HSE06 run on α-quartz silica, Zr_Si-C_Si, charge +1, spin 1/2, about C1 symmetry, nucleus: O with 1 C at 1.30 Å and 1 Si at 1.69 Å, 2.74 Å from the atom with the most spin finished: smallest-magnitude principal value of the ¹⁷O hyperfine tensor = -6.88 MHz, ¹⁷O principal hyperfine coupling constant (middle by magnitude) = -7.04 MHz, ¹⁷O principal hyperfine coupling constant (largest in magnitude) = -13.8 MHz, core spin-polarisation contribution to A_iso(¹⁷O) = 1.43 MHz
HSE06 run on monoclinic ZrO2 (space group P21/c), Ru on Zr's site, charge 0, spin 1, about C1 symmetry, nucleus: O with 1 Ru at 2.06 Å and 3 Zr at 2.18 to 2.31 Å, 2.06 Å from the atom with the most spin finished: smallest-magnitude principal value of the ¹⁷O hyperfine tensor = 1.41 MHz, ¹⁷O principal hyperfine coupling constant (middle by magnitude) = -8.22 MHz, ¹⁷O principal hyperfine coupling constant (largest in magnitude) = -10.1 MHz, core spin-polarisation contribution to A_iso(¹⁷O) = 4.02 MHz
HSE06 run on orthorhombic HfO2 (hafnium oxide) (space group No. 29), Ta_Hf-Al_Hf, charge -1, spin 1/2, about C1 symmetry, nucleus: O with 1 Ta at 2.04 Å and 2 Hf at 2.10 to 2.15 Å, 2.04 Å from the atom with the most spin (remark: the electron may be partly the host's own) finished: smallest-magnitude principal value of the ¹⁷O hyperfine tensor = -4.61 MHz, ¹⁷O principal hyperfine coupling constant (middle by magnitude) = 7.36 MHz, ¹⁷O principal hyperfine coupling constant (largest in magnitude) = 8.54 MHz, core spin-polarisation contribution to A_iso(¹⁷O) = 1.39 MHz
HSE06 run on α-alumina, Au_Al, charge +1, spin 1/2, about C1 symmetry, nucleus: O with 3 Al at 1.90 to 2.08 Å and 1 Au at 2.01 Å, 2.01 Å from the atom with the most spin finished: smallest-magnitude principal value of the ¹⁷O hyperfine tensor = -7.22 MHz, ¹⁷O principal hyperfine coupling constant (middle by magnitude) = -7.38 MHz, ¹⁷O principal hyperfine coupling constant (largest in magnitude) = -25.9 MHz, core spin-polarisation contribution to A_iso(¹⁷O) = 4.45 MHz